| Crystal | Case | Method | Remark | Result |
|---|---|---|---|---|
| amorphous ternary oxide containing indium and gallium in a mole ratio of 1 to 1 | Ga atom (bonded to 5 O; 3.23 Å from the defect) at an O vacancy holding one H (charge -1; as H on metal; the missing O was bonded to 1 In and 2 Ga; nearest metals Ga at 1.9 Å, Ga at 2.0 Å, In at 2.2 Å, In at 3.1 Å and Ga at 3.2 Å) | DFT (r2SCAN) | such values missed their lab check; a learned potential made the glass; it may ionize in a larger cell; metals trap two of the electrons, and in HSE06 such forms are almost never as stable as charge +1; the sign means little, as η is near 1 | quadrupole interaction constant C_Q of the ⁷¹Ga nucleus -18.0 MHz; electric field gradient asymmetry parameter 0.94 |
| amorphous ternary oxide containing gallium and zinc in a mole ratio of 5 to 1 | Ga atom (bonded to 4 O; 3.81 Å from the defect) at interstitial H (charge -1; as a hydroxyl; nearest metals Zn at 2.4 Å, Ga at 2.4 Å, Ga at 2.9 Å, Ga at 3.1 Å and Ga at 3.6 Å) | DFT (r2SCAN) | such values missed their lab check; a learned potential made the glass; metals trap two of the electrons, and in HSE06 such forms are almost never as stable as charge +1; includes a lasting rearrangement of the glass | quadrupole interaction constant C_Q of the ⁷¹Ga nucleus 31.0 MHz; electric field gradient asymmetry parameter 0.66 |
| amorphous 4:2:3 indium-gallium-zinc oxide | Ga atom (bonded to 5 O at 1.86 to 2.07 Å), defect-free, quenched sample 2 | LAK on r2SCAN geometries | such values missed their lab check; a learned potential made the glass | quadrupole interaction constant C_Q of the ⁷¹Ga nucleus -10.9 MHz |
| amorphous 2:2:1 indium-gallium-zinc oxide | Ga atom (with a share of the trapped electrons; neighbours O at 1.92, 1.95 and 2.05 Å; nearest metal In at 2.72 Å; 3.22 Å from the defect) at interstitial H (charge -1; as a hydroxyl; nearest metals Zn at 2.6 Å, In at 2.7 Å, In at 2.8 Å, In at 3.0 Å and Ga at 3.2 Å) | HSE06 on r2SCAN geometries | such values missed their lab check; a learned potential made the glass; metals trap two of the electrons, and in HSE06 such forms are almost never as stable as charge +1; includes a lasting rearrangement of the glass | quadrupole interaction constant C_Q of the ⁷¹Ga nucleus -34.9 MHz; electric field gradient asymmetry parameter 0.37 |